DFT results

compound & space group & case & method & result \\
\hline
NiAs-type BeTe & P63/mmc & - & MGGAC & density of electronic states g(E) within roughly 0.2 eV on either side of the Fermi level 0.086 states/eV per atom \\
InGa2B2As5 & R3m & - & HSE06 & computed lowest direct band-gap energy E_dir 0.218 eV \\
tetragonal yttrium orthoniobate & - & -0.75% uniaxial strain along [001] & r2SCAN+D3(BJ) & lowest q = 0 optical phonon frequency ν_opt (minus sign if imaginary) 112.5 cm-1; average ε∞ 4.462; static refractive index n(0) averaged over directions 2.112; extraordinary minus ordinary refractive index -0.066 \\
rhombohedral RaAl2Br6 & R3 & - & HSE06+D3(BJ) & cell volume per atom 35.2 Å³ per atom \\